DFT results

C$_{12}$H$_{26}$N$_{2}$O$_{10}$ (space group P-1)
functional: r2SCAN+rVV10
N 2p electron count per atom (filled states): 3.9
occupied N 2p band center relative to the valence band maximum: -6.70 eV

ScHf$_{2}$Al$_{6}$ (space group P6/mmm)
functional: r²SCAN
Sc 3d electron count per atom (filled states): 2.1
mean energy of the filled scandium 3d states measured from the Fermi level: -2.03 eV
Hf 5d electron count per atom (filled states): 3.3
mean energy of the filled hafnium 5d states measured from the Fermi level: -2.62 eV
Al 3p electron count per atom (filled states): 2.3
mean energy of the filled aluminum 3p states measured from the Fermi level: -3.80 eV

Ba$_{2}$Pd$_{3}$AgIn$_{4}$ (space group P-4m2)
functional: r²SCAN
In 5s electron count per atom (filled states): 1.4
mean energy of the filled indium 5s states measured from the Fermi level: -5.47 eV
In 5p electron count per atom (filled states): 2.2
mean energy of the filled indium 5p states measured from the Fermi level: -2.29 eV

In$_{2}$Ga$_{2}$Sn (space group C2/m)
functional: r²SCAN
In 5s electron count per atom (filled states): 1.3
mean energy of the filled indium 5s states measured from the Fermi level: -4.49 eV
In 5p electron count per atom (filled states): 1.5
mean energy of the filled indium 5p states measured from the Fermi level: -3.94 eV
Ga 4s electron count per atom (filled states): 1.2
mean energy of the filled gallium 4s states measured from the Fermi level: -5.95 eV